AuAlTe2 [Ibam, No. 72], CB electrons by r²SCAN+SOC => highest power factor over relaxation time (300 K) 2.0 ×10¹⁰ W/(m K² s), highest power factor over relaxation time (600 K) 5.4 ×10¹⁰ W/(m K² s), highest power factor over relaxation time (900 K) 15 ×10¹⁰ W/(m K² s)
BiCuZrS4 [Imma], holes by HSE06+SOC => highest power factor over relaxation time (300 K) 8.2 ×10¹⁰ W/(m K² s), highest power factor over relaxation time (600 K) 23 ×10¹⁰ W/(m K² s), highest power factor over relaxation time (900 K) 37 ×10¹⁰ W/(m K² s)
Ca4MgSe5 [R-3m, No. 166], free holes by r²SCAN+SOC => highest power factor over relaxation time (300 K) 4.7 ×10¹⁰ W/(m K² s), highest power factor over relaxation time (600 K) 10 ×10¹⁰ W/(m K² s), highest power factor over relaxation time (900 K) 18 ×10¹⁰ W/(m K² s)
BaHfS3 [Pnma, No. 62], free holes by HSE06+SOC => highest power factor over relaxation time (300 K) 17 ×10¹⁰ W/(m K² s), highest power factor over relaxation time (600 K) 39 ×10¹⁰ W/(m K² s), highest power factor over relaxation time (900 K) 53 ×10¹⁰ W/(m K² s)